SrMnAs$_{2}$ [I4/mmm, #139], pressure: 1.5 GPa
functional: GAM
maximum spin magnetic moment on a single atom: 3.594 Bohr magnetons